First-principles data

CdIn4Sb4Se in R3m, (0001) surface, ending in In over Sb and Cd by r²SCAN+rVV10 -> work function 3.57 eV
La3Pd2CuIn3 in P-62m, (11-21) surface, ending in CuIn over La by DFT (r2SCAN) -> work function 3.69 eV
CaPtAs in I41md, (101) surface, ending in half a plane of Ca over Ca, Ca and Pt by DFT (r2SCAN) -> work function 2.83 eV
La$_2$Ni$_7$(0001) slab in #166, outermost layer half a layer of Ni, subsurface La by DFT (r2SCAN) -> work function 2.73 eV
Sr2PdAuIn4 in Amm2, (001) surface, ending in half a plane of Sr over 2 In and Au by DFT (r2SCAN) -> work function 3.30 eV
ScFe$_4$Al$_8$(100) slab in #139, outermost layer ScAl$_4$, subsurface Al by DFT (r2SCAN) -> work function 4.45 eV
Co$_5$Ga$_6$(101) slab in #71, outermost layer Co, subsurface 2 Ga by DFT (r2SCAN) -> work function 4.25 eV
La2NiCuGe4 in Amm2, (100) surface, ending in LaCuGe2 over LaNiGe2 by DFT (r2SCAN) -> work function 3.74 eV
ScTiCu$_4$(100) slab in #123, outermost layer TiCu$_2$, subsurface ScCu$_2$ by DFT (r2SCAN) -> work function 4.08 eV
Ta3Mo5 in Immm, (011) surface, ending in Mo over Mo, Ta, Mo and Mo by DFT (r2SCAN) -> work function 4.30 eV
NiPt8 in I4/mmm, (100) surface, ending in 3 Pt over 3 Pt by DFT (r2SCAN) -> work function 5.38 eV
ScTiN$_2$(10$\bar{1}$1) slab in #166, outermost layer half a layer of Sc, subsurface N by DFT (r2SCAN) -> work function 1.94 eV
CrNbS$_5$(20$\bar{1}$) slab in #11, outermost layer 2 S (out of NbS$_2$), subsurface Nb (out of NbS$_2$), S, S, S and Cr by r²SCAN+rVV10 -> work function 4.89 eV
D022 HfAl$_3$(001) slab in #139, outermost layer HfAl, subsurface 2 Al by DFT (r2SCAN) -> work function 4.01 eV
Sc$_2$Ni$_2$Sn(110) slab in #127, outermost layer Ni, subsurface Sc$_2$Ni$_2$ by DFT (r2SCAN) -> work function 4.14 eV
TaNbC in P3m1, (10-10) surface, ending in Ta over C by DFT (r2SCAN) -> work function 3.70 eV